Calculated properties

## lithium calcium gallium fluoride LiCaGaF6 in P-31c
r²SCAN results
avg. on-site spring constant k of Li: 59 N/m
avg. on-site spring constant k of Ca: 142 N/m
avg. on-site spring constant k of Ga: 389 N/m
avg. on-site spring constant k of F: 123 N/m

## manganese metastannate (MnSnO3) in R3c
r2SCAN+U results
avg. on-site spring constant k of Mn: 146 N/m
avg. on-site spring constant k of Sn: 398 N/m
avg. on-site spring constant k of O: 196 N/m